Crystal  Case  Method  Remark  Result
bare TiN(100)  ordered monolayer of the carboxylic acid C19H38O2 (R-COOH → RCOO* + ½ H2, R = octadecyl), 4.48 molecules per nm², 2 per cell  optB88-vdW on rev-vdW-DF2 geometries  this kind of calculation missed its lab check; such changes were mostly too negative; noisy by about 0.05 eV  overlayer-induced change in work function ΔW 0.12 eV
bare β-Ga2O3(010)  ordered monolayer of the thiol C10H5F17S (R-SH → RS* + H*, R = 1H,1H,2H,2H-perfluorodecyl, H* on a surface anion), 1.46 molecules per nm², 1 per cell  optB88-vdW on rev-vdW-DF2 geometries  this kind of calculation missed its lab check; such changes were mostly too negative  ΔΦ (vacuum level shift, no band bending) -0.94 eV
unmodified copper (110)  ordered monolayer of the phosphonic acid C8H19O3P (R-PO(OH)2 → RPO3H* + ½ H2, R = octyl), molecular coverage 3.72 nm⁻², 1 per periodic cell  rev-vdW-DF2  this kind of calculation missed its lab check; such changes were mostly too negative; a thicker slab binds a little more weakly  overlayer-induced change in work function ΔW -0.67 eV
unmodified ruthenium (101̄0)  ordered monolayer of the amine C12H27N (R-NH2 → RNH2*, R = dodecyl), molecular coverage 3.49 nm⁻², 2 per periodic cell  rev-vdW-DF2  this kind of calculation missed its lab check; such changes were mostly too negative  overlayer-induced change in work function ΔW -2.34 eV
bare monoclinic ZrO₂(001) substrate  ordered monolayer of the thiol C18H38S (R-SH → RS* + H*, R = octadecyl, H* on a surface anion), molecular coverage 3.73 nm⁻², 1 per periodic cell  optB88-vdW on rev-vdW-DF2 geometries  this kind of calculation missed its lab check; such changes were mostly too negative; the surface may rebuild to a lower form  ΔΦ (vacuum level shift, no band bending) -1.08 eV
Si(111), with one OH on each top Si atom  ordered monolayer of the aminosilane C8H21NSi (O-H* + R-SiMe2(NMe2) → O-SiMe2R* + HNMe2, R = butyl), molecular coverage 2.23 nm⁻², 2 per periodic cell  rev-vdW-DF2  this kind of calculation missed its lab check; such changes were mostly too negative  ΔΦ (vacuum level shift, no band bending) -0.15 eV
unmodified platinum (111)  ordered monolayer of the phosphonic acid C18H39O3P (R-PO(OH)2 → RPO3H* + ½ H2, R = octadecyl), molecular coverage 5 nm⁻², 1 per periodic cell  r2SCAN+rVV10 on rev-vdW-DF2 geometries  this kind of calculation missed its lab check; such changes were mostly too negative; includes a rearrangement of the surface  overlayer-induced change in work function ΔW -2.29 eV
unmodified tantalum (110)  ordered monolayer of the amine C6H7N (R-NH2 → RNH2*, R = phenyl), molecular coverage 4.35 nm⁻², 2 per periodic cell  BEEF-vdW on rev-vdW-DF2 geometries  this kind of calculation missed its lab check; such changes were mostly too negative; not every molecule is bonded to the surface; a ring has leant over, and binds through its carbons  overlayer-induced change in work function ΔW -1.65 eV
uncovered (0001) surface of the hexagonal phase of La₂O₃  ordered monolayer of the carboxylic acid C19H38O2 (R-COOH → RCOO* + H*, R = octadecyl, H* on a surface anion), molecular coverage 2.99 nm⁻², 2 per periodic cell  r2SCAN+rVV10 on rev-vdW-DF2 geometries  this kind of calculation missed its lab check; such changes were mostly too negative; includes a rearrangement of the surface  ΔΦ (vacuum level shift, no band bending) -0.84 eV
unmodified titanium (0001)  ordered monolayer of the phosphonic acid C18H39O3P (R-PO(OH)2 → RPO3H* + ½ H2, R = octadecyl), molecular coverage 4.49 nm⁻², 1 per periodic cell  rev-vdW-DF2  this kind of calculation missed its lab check; r2SCAN+rVV10's magnetism here may be an artefact; such changes were mostly too negative; without spin, though the layer may be magnetic  overlayer-induced change in work function ΔW -2.10 eV
unmodified aluminum (111)  ordered monolayer of the alkyne C12H5F17 (R-C≡CH → RCC* + ½ H2, R = 1H,1H,2H,2H-perfluorodecyl), molecular coverage 2.42 nm⁻², 1 per periodic cell  BEEF-vdW on rev-vdW-DF2 geometries  this kind of calculation missed its lab check; such changes were mostly too negative; a thicker slab binds a little more weakly  overlayer-induced change in work function ΔW 0.15 eV
pristine (110) surface of rutile GeO₂  ordered monolayer of the alcohol C8H18O (R-OH → RO* + H*, R = octyl, H* on a surface anion), molecular coverage 3.74 nm⁻², 2 per periodic cell  rev-vdW-DF2  this kind of calculation missed its lab check; sensitive to the slab's thickness; such changes were mostly too negative; protons moved, so the layer isn't quite the equation's product  ΔΦ (vacuum level shift, no band bending) -2.32 eV
pristine (110) surface of rutile TiO₂  ordered monolayer of the sulfonic acid C18H38O3S (R-SO3H → RSO3* + H*, R = octadecyl, H* on a surface anion), molecular coverage 2.61 nm⁻², 1 per periodic cell  r2SCAN+rVV10 on rev-vdW-DF2 geometries  this kind of calculation missed its lab check; sensitive to the slab's thickness; such changes were mostly too negative  ΔΦ (vacuum level shift, no band bending) -1.06 eV
diamond(111) surface whose top C atoms each carry one H  ordered monolayer of the alkyne C20H38 (C-H* + R-C≡CH → C-CH=CHR*, R = octadecyl), molecular coverage 3.65 nm⁻², 1 per periodic cell  BEEF-vdW on rev-vdW-DF2 geometries  this kind of calculation missed its lab check; such changes were mostly too negative  ΔΦ (vacuum level shift, no band bending) -0.45 eV
bare tetragonal SrTiO3(001), TiO2-ended  ordered monolayer of the amine C8H19N (R-NH2 → RNH2*, R = octyl), 3.3 molecules per nm², 1 per cell  r2SCAN+rVV10 on rev-vdW-DF2 geometries  this kind of calculation missed its lab check; such changes were mostly too negative  ΔΦ (vacuum level shift, no band bending) -2.14 eV
bare wurtzite ZnO(101̄0)  ordered monolayer of the carboxylic acid C7HF5O2 (R-COOH → RCOO* + H*, R = pentafluorophenyl, H* on a surface anion), molecular coverage 2.98 nm⁻², 1 per periodic cell  BEEF-vdW on rev-vdW-DF2 geometries  this kind of calculation missed its lab check; such changes were mostly too negative  ΔΦ (vacuum level shift, no band bending) 0.17 eV
unmodified silver (111)  ordered monolayer of the alkyne C14H26 (R-C≡CH → RCC* + ½ H2, R = dodecyl), molecular coverage 5.56 nm⁻², 2 per periodic cell  rev-vdW-DF2  this kind of calculation missed its lab check; such changes were mostly too negative  overlayer-induced change in work function ΔW -1.68 eV
clean tetragonal W₂N(001) with the β-Mo₂N structure  ordered monolayer of the thiol C10H5F17S (R-SH → RS* + ½ H2, R = 1H,1H,2H,2H-perfluorodecyl), molecular coverage 3.64 nm⁻², 2 per periodic cell  rev-vdW-DF2  this kind of calculation missed its lab check; such changes were mostly too negative  overlayer-induced change in work function ΔW 0.17 eV
bare ZrN(100)  ordered monolayer of the thiol C4H10S (R-SH → RS* + ½ H2, R = butyl), 3.18 molecules per nm², 1 per cell  optB88-vdW on rev-vdW-DF2 geometries  this kind of calculation missed its lab check; such changes were mostly too negative; noisy by about 0.05 eV  overlayer-induced change in work function ΔW 0.82 eV
bare monoclinic HfO₂(001) substrate  ordered monolayer of the carboxylic acid C7H5F9O2 (R-COOH → RCOO* + H*, R = 1H,1H,2H,2H-perfluorohexyl, H* on a surface anion), molecular coverage 2.53 nm⁻², 2 per periodic cell  optB88-vdW on rev-vdW-DF2 geometries  this kind of calculation missed its lab check; such changes were mostly too negative; the surface may rebuild to a lower form; includes a rearrangement of the surface  ΔΦ (vacuum level shift, no band bending) -1.31 eV
unmodified nickel (111)  ordered monolayer of the phosphonic acid C12H27O3P (R-PO(OH)2 → RPO3H* + ½ H2, R = dodecyl), molecular coverage 4.81 nm⁻², 1 per periodic cell  r2SCAN+rVV10 on rev-vdW-DF2 geometries  this kind of calculation missed its lab check; such changes were mostly too negative  overlayer-induced change in work function ΔW -1.18 eV
bare W(110)  ordered monolayer of the carboxylic acid C13H23F3O2 (R-COOH → RCOO* + ½ H2, R = 12,12,12-trifluorododecyl), 4.72 molecules per nm², 1 per cell  rev-vdW-DF2  this kind of calculation missed its lab check; such changes were mostly too negative; a carboxylate has bent over, and binds through its carbon too  overlayer-induced change in work function ΔW 0.26 eV
pristine α-Al₂O₃(0001)  ordered monolayer of the phosphonic acid C6H2F5O3P (R-PO(OH)2 → RPO3H* + H*, R = pentafluorophenyl, H* on a surface anion), molecular coverage 2.04 nm⁻², 2 per periodic cell  r2SCAN+rVV10 on rev-vdW-DF2 geometries  this kind of calculation missed its lab check; such changes were mostly too negative; protons moved, so the layer isn't quite the equation's product; includes a rearrangement of the surface  ΔΦ (vacuum level shift, no band bending) 1.12 eV
unmodified palladium (111)  ordered monolayer of the amine C8H19N (R-NH2 → RNH2*, R = octyl), molecular coverage 4.36 nm⁻², 2 per periodic cell  BEEF-vdW on rev-vdW-DF2 geometries  this kind of calculation missed its lab check; r2SCAN+rVV10's magnetism here may be an artefact; such changes were mostly too negative  overlayer-induced change in work function ΔW -2.83 eV
unfunctionalized AlN(101̄0)  ordered monolayer of the alcohol C12H26O (R-OH → RO* + H*, R = dodecyl, H* on a surface anion), molecular coverage 2.59 nm⁻², 2 per periodic cell  rev-vdW-DF2  this kind of calculation missed its lab check; such changes were mostly too negative  ΔΦ (vacuum level shift, no band bending) -0.27 eV
hydroxylated rutile SnO2(110), with 4.7 terminal OH and 4.7 bridging OH per nm²  ordered monolayer of the silanetriol C4H12O3Si (O-H* + R-Si(OH)3 → O-Si(OH)2R* + H2O, R = butyl), molecular coverage 4.66 nm⁻², 2 per periodic cell  optB88-vdW on rev-vdW-DF2 geometries  this kind of calculation missed its lab check; sensitive to the slab's thickness; such changes were mostly too negative; the silanes aren't cross-linked; includes a rearrangement of the surface  ΔΦ (vacuum level shift, no band bending) 0.10 eV
unfunctionalized RuO₂(110)  ordered monolayer of the thiol C12H26S (R-SH → RS* + H*, R = dodecyl, H* on a surface anion), molecular coverage 2.55 nm⁻², 1 per periodic cell  optB88-vdW on rev-vdW-DF2 geometries  this kind of calculation missed its lab check; r2SCAN+rVV10's magnetism here may be an artefact; such changes were mostly too negative; noisy by about 0.05 eV; without spin, though the layer may be magnetic  overlayer-induced change in work function ΔW -0.84 eV
bare WC(0001), ending in W  ordered monolayer of the phosphonic acid C18H39O3P (R-PO(OH)2 → RPO3H* + ½ H2, R = octadecyl), molecular coverage 4.55 nm⁻², 1 per periodic cell  BEEF-vdW on rev-vdW-DF2 geometries  this kind of calculation missed its lab check; such changes were mostly too negative  overlayer-induced change in work function ΔW -2.79 eV
unmodified niobium (110)  ordered monolayer of the phosphonic acid C12H27O3P (R-PO(OH)2 → RPO3H* + ½ H2, R = dodecyl), molecular coverage 3.72 nm⁻², 2 per periodic cell  rev-vdW-DF2  this kind of calculation missed its lab check; such changes were mostly too negative  overlayer-induced change in work function ΔW -2.00 eV
pristine Ta-terminated θ-TaN (0001) surface  ordered monolayer of the carboxylic acid C9H18O2 (R-COOH → RCOO* + ½ H2, R = octyl), molecular coverage 5.38 nm⁻², 2 per periodic cell  rev-vdW-DF2  this kind of calculation missed its lab check; such changes were mostly too negative; a carboxylate has bent over, and binds through its carbon too  overlayer-induced change in work function ΔW -1.70 eV
4H-SiC(0001) with one OH on every top-layer Si atom  ordered monolayer of the aminosilane C15H33NSi (O-H* + R-SiMe2(NMe2) → O-SiMe2R* + HNMe2, R = undec-10-enyl), molecular coverage 2.44 nm⁻², 1 per periodic cell  optB88-vdW on rev-vdW-DF2 geometries  this kind of calculation missed its lab check; on the hexagonally stacked one of this polytype's two terraces; such changes were mostly too negative; the uncoated slab has two close forms, which differ in work function  ΔΦ (vacuum level shift, no band bending) -0.01 eV
unmodified rhodium (111)  ordered monolayer of the carboxylic acid C3H6O2 (R-COOH → RCOO* + ½ H2, R = ethyl), molecular coverage 4.02 nm⁻², 1 per periodic cell  optB88-vdW on rev-vdW-DF2 geometries  this kind of calculation missed its lab check; such changes were mostly too negative; noisy by about 0.05 eV  overlayer-induced change in work function ΔW -1.51 eV